DFT-r2SCAN gives Cu6TlS4 [No. 139] a D_calc of 6.46 g/cc, a formation energy with respect to competing phases of 19 meV atom⁻¹, an E_coh per atom of 3.65 eV/atom and a density of states at the Fermi energy of 0.40 per eV per atom.
DFT-r2SCAN gives Ni2TmGe [No. 62] (remark: 4f levels left out) a calculated band gap E_g of 0.00 eV.
r2SCAN+U+rVV10 predicts that Cs2MnPdCl6 [I4/mmm] has a D_calc of 3.95 g/cc and a formation energy with respect to competing phases of 46 meV atom⁻¹.
DFT-r2SCAN predicts that AlZnIrNi [No. 166] has a D_calc of 11.21 g/cc, an E_coh per atom of 4.79 eV/atom and a density of states at the Fermi energy of 0.43 per eV per atom.
r2SCAN+rVV10 predicts that spinel Sc2MgSe4 has a net spin moment of 0.00 Bohr magnetons per atom.
DFT-r2SCAN predicts that Pt3B2 [R32] has a D_calc of 15.87 g/cc, a formation energy with respect to competing phases of 102 meV atom⁻¹, an E_coh per atom of 6.04 eV/atom and a density of states at the Fermi energy of 0.18 per eV per atom.
DFT-r2SCAN predicts that Os2La7Ca11 [No. 38] has a net spin moment of 0.00 Bohr magnetons per atom.
r2SCAN+rVV10 predicts that CaMgSiO4·H2O [Cc] has a volume of 10.6 Å^3/atom.